bare MgO(100), surface Mg atom (bonded to 5 O; 2.2 Å below the adsorbate-free surface's top heavy atom) beside reacted NF3 (split into FN (on Mg and O) and 2 × F (on Mg)), coverage 0.71 per nm² by HSE06 ΔSCF on r2SCAN+rVV10 geometries (remark: its lab check passed, but had no case like this; other products may be lower) -> core-level Mg 2p3/2 binding-energy shift (relative to the substrate's own line) 0.53 eV